First-principles data

We ran DFT-PBEsol on LaCe2Sn3Bi6 (C2/m) and found that its energy of mixing from LaSnBi2 and CeSnBi2 in the P4/mmm structure is -0.091 meV/atom, its density of states within about 0.4 eV of the Fermi level is 1.653 states/eV per atom, its shear modulus (Hill average) is 20.88 GPa, its Young's modulus (Hill average) is 56.32 GPa, its highest zone-centre vibration of the computed cell is 125.7 cm⁻¹ and its Poisson's ratio (Hill average) is 0.349.